First-principles data

PBE0-D3(BJ)//ωB97X-D3(BJ) run on pre-reactive complex for the protonolysis reaction Ti(CH3O)3Br + CH3OH → Ti(CH3O)4 + HBr in the gas phase, multiplicity: singlet (remark: not checked against measurements) finished: 298 K enthalpy referenced to the isolated reactants = -39.6 kJ mol⁻¹